First-principles data

crystal & space group & case & theory & remark & result \\
\hline
silver cadmium gallium telluride Ag3Cd5Ga9Te20 & R3 & - & r2SCAN+rVV10 & - & heat of formation -0.3 eV atom⁻¹ \\
BaCaFeN2 & C2/m & - & DFT (r2SCAN) & - & maximum magnetic moment on an individual atom 2.49 μB; μ_0M 0.00 T; energy by which FM order is favored over the best competing order -344 meV per magnetic atom \\
lithium scandium oxide LiSc2O3 & P-3m1 & spin-orbit: if heavy & anisotropic Eliashberg theory in r2SCAN & - & anisotropic Eliashberg T_c (r2SCAN, with any spin-orbit correction) 18.9 K \\
lutetium telluride LuTe & P6_3/mmc & - & r2SCAN+rVV10 & - & bulk elastic modulus 72 GPa \\
titanium beryllium silicide Ti4Be5Si3 & Pmn2_1 & - & DFT (r2SCAN) & - & mass density 3.70 g/cm^3; signed distance to the hull of all other phases (positive above) 28 meV/atom; atomization energy per atom 4.82 eV atom⁻¹; density of states at the Fermi energy 0.41 per eV per atom \\
MnMgTeO6 & P312 & - & r2SCAN+U & - & heat of formation -1.9 eV atom⁻¹ \\
calcium yttrium oxide Ca3YO4 & Cmmm & - & r2SCAN, for the best-conducting or the mean polarisation & - & photon energy at which the interband ε_2 reaches 1 for the best-conducting or the mean polarization 5.63 eV; lowest plasmon energy (best-conducting or mean polarization) 2.29 eV \\
TiV2O6 & Amm2 & - & r2SCAN+U & the magnetic order is undecided & maximum magnetic moment on an individual atom 0.82 μB; μ_0M 0.00 T; energy by which FM order is favored over the best competing order -1 meV per magnetic atom \\